Calculated properties

| Compound | Space group | System | Theory | Remark | Formation enthalpy [eV] |
|---|---|---|---|---|---|
| CaAgCu4 | F-43m | neutral Cu vacancy, 24-atom cell, from the pure elements | r2SCAN+SOC | doubtful: it includes the strain energy of another functional's geometry | 0.8 |